First-principles data

| crystal | symmetry | theory | result | expt. |
|---|---|---|---|---|
| La$_{2}$AgCuO$_{2}$S$_{2}$ | P$\bar{4}$m2 | r2SCAN | volume 17.9 Å³ per atom | - |
| Cs$_{2}$FeI$_{4}$ | P2$_{1}$/m | r2SCAN+U+rVV10 | volume 45.5 Å³ per atom | - |
| CaZnF$_{4}$ | P2$_{1}$/c | r2SCAN shifted to the HSE06 gap | onset of direct absorption at 1 per μm 8.32 eV; computed onset above band gap 0.95 eV; onset of direct absorption at 10 per μm 8.88 eV; direct absorption at 589 nm 0.00 per μm; efficiency of an ideal solar cell 0.5 μm thick by direct absorption 0.0 % | - |
| AgCuPd2F8 | P-1 | r2SCAN | nearest neighbours (Cu–F) 1.89 Å; nearest neighbours (Pd–F) 1.95 Å; nearest neighbours (Ag–F) 2.28 Å | - |
| MgZrO$_{3}$ | R3c | r2SCAN | elastic constant (C11) 300 GPa; elastic constant (C12) 126 GPa; elastic constant (C13) 93.0 GPa; elastic constant (C33) 244 GPa; elastic constant (C44) 91.6 GPa; elastic constant (C14) 6.1 GPa | - |
| C$_{16}$H$_{18}$NO$_{3}$P | P$\bar{1}$ | HSE06 | computed least direct gap 5.12 eV; computed band gap with spin-orbit coupling 5.12 eV | - |
| SrSbO2I | Cmcm | r2SCAN | energy above hull 0.0 meV/atom; cohesive energy 4.31 eV/atom; density 5.47 g/cm³; formation energy with spin-orbit coupling -2.045 eV/atom | - |
| Y$_{3}$Ni$_{2}$Au | P4/mmm | r2SCAN | electrons per atom (filled shells, Y 4d) 2.2; band centre from the Fermi level (filled shells, Y 4d) -2.20 eV; electrons per atom (filled shells, Ni 3d) 8.9; band centre from the Fermi level (filled shells, Ni 3d) -1.79 eV; electrons per atom (filled shells, Au 5d) 9.6; band centre from the Fermi level (filled shells, Au 5d) -5.17 eV | - |
| wurtzite Ge$_{0.5}$Si$_{0.5}$ | - | r2SCAN with spin–orbit coupling | r2SCAN gap with the coupling 0.60 eV | Ge0.5Si0.5 (alloy, amorphous): optical gap = 1.43 eV (film, hydrogenated a-Si,Ge:H, about 50 at.% Ge, magnetron sputtered, Tauc plot) |
| Ba$_{2}$AlTiTe$_{5}$ | Cmc2$_{1}$ | r2SCAN+rVV10 | site moments (Ti) 0.95 μB | - |
| K$_{2}$CaH$_{4}$ | I4/mmm | r2SCAN | hole mass (in the ab plane) 5.0 m_e; hole mass (along c) 2.5 m_e | - |
| BaAuAl2 | R3m | r2SCAN | wavelength (dip in reflectance) 410 nm; reflectance (dip in reflectance) 36 % | - |
| TaNiAs | Pnma | r2SCAN | electrons per atom (filled shells, Ta 5d) 4.3; band centre from the Fermi level (filled shells, Ta 5d) -3.34 eV; electrons per atom (filled shells, Ni 3d) 8.9; band centre from the Fermi level (filled shells, Ni 3d) -2.73 eV; electrons per atom (filled shells, As 4s) 1.5; band centre from the Fermi level (filled shells, As 4s) -13.49 eV | - |
| Ag$_{2}$ScInS$_{4}$ | I$\bar{4}$ | r2SCAN | formation energy -0.93 eV per atom | - |
| SrCeEuNbO6 | P-1 | r2SCAN+U | net magnetic moment 0.80 μB per atom | - |
| Ba$_{2}$CuAu$_{2}$ | C2/m | r2SCAN | interband ε2 (0.5 eV) 53; interband ε2 (0.75 eV) 33; interband ε2 (1 eV) 24; interband ε2 (1.25 eV) 19; interband ε2 (1.5 eV) 18; interband ε2 (2 eV) 11 | - |
| Ba$_{2}$CaBi$_{2}$ | Ibam | r2SCAN+rVV10 | shear modulus 11.5 GPa; Young's modulus 30.3 GPa; Poisson ratio 0.32; density 5.62 g/cm³; hydrostatic bulk modulus 26.8 GPa; universal anisotropy index 1.1 | - |
| VRh$_{5}$Zn$_{4}$ | P4/mmm | r2SCAN | interband ε2 (3 eV) 17; interband ε2 (5 eV) 5.8 | - |
| Cs$_{2}$HfCl$_{4}$F$_{2}$ | C2/m | r2SCAN | r2SCAN gap without the coupling 4.77 eV | - |
| Au$_{2}$Ga$_{2}$Al | P6$_{3}$/mmc | r2SCAN | permittivity at 633 nm (ε1) 4.6; permittivity at 633 nm (ε2) 17 | - |
| HfPdAl | P$\bar{6}$2c | r2SCAN | states at the Fermi level per eV per atom of its element (Hf 5d) 0.72; states at the Fermi level per eV per atom of its element (Pd 4d) 0.14; states at the Fermi level per eV per atom of its element (Al 3p) 0.21 | - |
| Ru$_{2}$WGa | Fm$\bar{3}$m | r2SCAN | states at the Fermi level per eV per atom of its element (Ru 4d) 0.96; states at the Fermi level per eV per atom of its element (W 5d) 1.61; states at the Fermi level per eV per atom of its element (Ga 4s) 0.042; states at the Fermi level per eV per atom of its element (Ga 4p) 0.14 | - |
| Cs2TaI6 | Fm-3m | r2SCAN+rVV10 | mean electron effective mass 1.50 electron masses | - |
| Zr$_{3}$Zn$_{2}$Ga | Cmmm | r2SCAN | elastic constant (C11) 173 GPa; elastic constant (C12) 58.8 GPa; elastic constant (C13) 101 GPa; elastic constant (C22) 162 GPa; elastic constant (C23) 108 GPa; elastic constant (C33) 134 GPa | - |